S diffusion along the Σ11 (113)[1-10] symmetric tilt grain boundary in fcc Cu
functional: r2SCAN
remark: this method missed its lab check
Q along [1-10] (formation + migration): 1.27 eV
Q along [33-2] (formation + migration): 1.48 eV
minimum activation energy over directions, referenced to bulk diffusion: -0.20 eV
ΔQ + E_seg for the direction of lowest activation energy, with ΔQ = Qgb − Q_bulk: -0.57 eV

Rh self-diffusion along the Σ11 (113)[1-10] symmetric tilt grain boundary in fcc Rh
functional: PBEsol
remark: the same calculation in r2SCAN missed its lab check
Q along [1-10] (formation + migration): 2.58 eV
Q along [33-2] (formation + migration): 3.57 eV
minimum activation energy over directions, referenced to bulk diffusion: -1.49 eV

Mo self-diffusion along the Σ5 (310)[001] symmetric tilt grain boundary in bcc Mo
functional: PBEsol
remark: the same calculation in r2SCAN missed its lab check
Q along [001] (formation + migration): 2.08 eV
Q along [1-30] (formation + migration): 3.03 eV
minimum activation energy over directions, referenced to bulk diffusion: -2.14 eV